{"formula": "YSc2InN4", "sg": "#99", "case": "-2.25% (001) biaxial strain, out-of-plane dimension fixed", "xc": "PBEsol", "calculated direct band gap [eV]": 0.251}